formula  symmetry  system  functional  remark  result
Ti₃VC₂N₂(010) surface  C2/m  6.0 Å film  mBEEF  doubtful: it includes the strain energy of another functional's geometry  surface energy per unit area 2.88 J/m²
Sr₃Au₄Al₂(010) surface  C2/m  6.9 Å film  PBEsol  -  DOS within ~0.2 eV of EF 0.640 states/eV per atom
ScCuOS(100) surface  P4/nmm  14.4 Å film  r2SCAN  doubtful: the cells may differ in a second way, such as a distortion that only some of them made, so their differences needn't come from the stated change  surface energy per unit area 0.74 J/m²
HfRh₂Al₅  I4/mmm  neutral point defect Hf_Al (13-fold site), 40-atom cell, from the pure elements  PBEsol  -  energy of formation 0.66 eV
NbVI₆  P3̄1m  neutral point defect Cuᵢ, 24-atom cell  r2SCAN+D3(BJ)  doubtful  theoretical largest energy gap near the Fermi level 0.248 eV
Sr₅Mg  P6̄2m  -  r2SCAN  -  DOS within ~0.2 eV of EF 0.989 states/eV per atom
EuPd₃  Pm3̄m  -  HSEsol  -  DOS within ~0.2 eV of EF 0.555 states/eV per atom; electron spin polarization in an energy window around EF 59.47 %; maximum site-projected spin moment 6.153 μ_B
Mn₅ZnGa₂(100) surface  I4/mmm  3.8 Å film  r2SCAN+SOC  doubtful  E_vac − EF 4.21 eV
NbVCo₂(110) surface  P4/mmm  3.9 Å film  PBEsol  doubtful  net magnetic moment μ 0.00 μB per atom
HfRhCuAl  F4̄3m  -  MACE-MPA-0 (machine-learned potential)  -  ΔEf -0.65 eV/atom
Nb₄NiAs  P4/mcc  -  HSE06  -  DOS within ~0.4 eV of EF 0.588 states/eV per atom
Ti₃Nb₂C₄(001) surface  C2/m  13.1 Å film  HSE06  -  DOS within ~0.2 eV of EF 0.371 states/eV per atom
MgZn₇SSe₇  Cm  neutral point defect Mgᵢ, 32-atom cell, from the pure elements  PBEsol  -  energy of formation 1.63 eV
SrAg₂Te₂(001) surface  C2/c  10.1 Å film  HISS  -  EA 2.79 eV
CuIn  I4/m  neutral point defect V_In, 24-atom cell  PBEsol  -  DOS within ~0.4 eV of EF 0.390 states/eV per atom
K₄AsP₃H₄  P1  -  PBEsol  doubtful  directionally averaged hole effective mass (harmonic mean) 1.786 m_e
Cd₂OS(110) surface  I4̄2d  7.7 Å film  r2SCAN  -  EA 4.66 eV
MgGa₂(110) surface  I4/mmm  6.4 Å film  HSE06  -  E_vac − EF 3.92 eV
TiTa  P4/nmm  (001) surface, 19.3 Å film  r2SCAN  -  surface energy per unit area 1.58 J/m²
HfZrVN₃(010) surface  Imm2  6.7 Å film  SevenNet-l3i5 (machine-learned potential)  -  surface energy per unit area 1.38 J/m²
FeIr₅(010) surface  Cm  6.8 Å film  PBEsol  -  net magnetic moment μ 0.49 μB per atom
HfZrS₃Se  C2/m  2D sheet, 3 layers  HSE06+D3  -  ionization energy 6.63 eV
ScCrAs₂(112̄0) surface  R3̄m  5.6 Å film  LDA  -  theoretical electronic band gap 0.00 eV
CaZn₂  P6₃/mmc  point defect Ga_Zn (6-fold site), 1 in 24  PBEsol  -  DOS within ~0.4 eV of EF 0.441 states/eV per atom
SrBiF₅  C2/c  -  r2SCAN  -  average volume per atom 14.4 Å³/atom
Ag₂CrGaF₈(010) surface  Cmmm  7.6 Å film  r2SCAN+rVV10  -  net magnetic moment μ 0.25 μB per atom
MnCu₃Te₄  P4̄3m  -  HSE06  -  theoretical electronic band gap 0.00 eV
La₂YScO₆  P2₁/c  -  SevenNet-0 (machine-learned potential)  without LO-TO splitting  maximum zone-center phonon frequency (no LO-TO splitting) 602 cm⁻¹
AgCN4H4  P-1  neutral N-on-Ag antisite, 40-atom cell  B3PW91  doubtful: differences from other cells or methods may come from unequal k-meshes, smearings or other settings  maximum site-projected spin moment 0.995 μ_B
Ti₂NbC(010) surface  C2/m  10.6 Å film  r2SCAN  -  mean nearest-neighbor separation 2.239 Å; height difference between the highest and lowest nuclei in the film 9.198 Å; minimum distance between any two atoms 2.001 Å
TiTa₂Mo₆(101̄0) surface  P3̄1m  13.3 Å film  r2SCAN+SOC  doubtful: it includes the strain energy of another functional's geometry  surface energy per unit area 2.90 J/m²
CsInVCl6  P312  -  PBEsol+SOC  not the ground state  net magnetic moment μ 0.33 μB per atom